WOS (P-6m2) / optB88-vdW (remark: without LO-TO splitting) / highest zone-center phonon frequency: 670 cm-1
GaInS₃ (R3c), +3% biaxial strain in the (0001) plane, other dimensions held / r2SCAN meta-GGA (remark: without LO-TO splitting) / highest zone-center phonon frequency: 328 cm-1
Al₂BaO₆Ti (P2₁/m) / rigid-ion Morse (force field) (remark: without LO-TO splitting) / highest zone-center phonon frequency: 844 cm-1
Si₉Sn (I4̄m2), -1% uniaxial strain along [001] / GFN1-xTB (tight binding) (remark: without LO-TO splitting) / highest zone-center phonon frequency: 461 cm-1